{"formula": "beta-SiC", "case": "Ni(Si), 3C polytype, charge 0, spin 1, about Cs symmetry, nucleus: Si with 4 C at 1.88 to 1.90 Å, 3.09 Å from the atom with the most spin", "xc": "HSE06", "remark": "the isotropic part lacks core polarization", "isotropic part of the ²⁹Si hyperfine tensor [MHz]": -7.70, "anisotropic ²⁹Si hyperfine constant b (A∥ = a + 2b) [MHz]": 0.30}